Task: estimate the PBE result for tetragonal Sm2Pt2Cd [P4/mbm, no. 127] (element: H) (remark: 4f levels left out).
Answer: calculated Eg after H filling 0.00 eV